First-principles data

Formula, Space group, System, Theory, Remark, Result, observed
In₃PAs₂, "I-4m2, No. 119", -, r²SCAN, -, V/N 27.5 Å3/atom, -
Hf₂SSe₃, "P3m1, No. 156", -1% biaxial strain in the (0001) plane, r²SCAN+rVV10, without LO-TO splitting, highest-frequency Γ mode without LO–TO splitting 314 cm⁻¹, -
delta3-MoN, -, -1.5% biaxial strain in the (0001) plane, PBEsol, -, "near-Fermi-level density of states (DOS, window half-width ≈ 0.4 eV) 0.422 states/eV per atom; energy relative to the unstrained structure 10.12 meV/atom; average in-plane stress (tensile positive) -10.25 GPa", -
SnCuAg₂, "P2₁/m, No. 11", +0.5% uniaxial strain along [001], PET-OMat-S (machine-learned potential), -, V/N 17.9 Å3/atom, -
Cr₄CdO₉, "P4/n, No. 85", -, PBE+U, -, unit cell dimension a 8.477 Å; length of lattice vector c 4.853 Å, -
Y₂Sc₆CN, "Fm-3m, No. 225", -, PET-OMat-S (machine-learned potential), -, formation energy per atom -0.33 eV per atom, -
SnO₂, "P3₂21, No. 154", -, HSE06, -, calculated minimum direct band gap 3.414 eV, SnO2 (P42/mnm): band gap = 3.5 eV (n-type electrode)
InSc₂YN₄, "P2/m, No. 10", -, PBEsol, without LO-TO splitting, highest-frequency Γ mode without LO–TO splitting 611 cm⁻¹, -
Co₂SSe, "P3m1, No. 156", -, rev-vdW-DF2, -, V/N 16.5 Å3/atom, -
Zn₂SeTe, "P3m1, No. 156", -, LDA, -, "second-order elastic constant C13 35.06 GPa; second-order elastic constant C33 121.1 GPa; second-order elastic constant C44 22.58 GPa; ν_VRH 0.305; longitudinal acoustic velocity (polycrystalline average) 4.147 km s⁻¹; speed of sound (shear waves, polycrystal) 2.197 km s⁻¹", -
RuZrCa₂O₆, "Fm-3m, No. 225", -, PBEsol, -, V/N 12.5 Å3/atom, -
AgBi2Au, Cmmm, on the lattice of AgIn2Au, PBE, -, "near-Fermi-level density of states (DOS, window half-width ≈ 0.2 eV) 0.363 states/eV per atom; average electron speed at the Fermi level 12.22 10⁵ m/s", -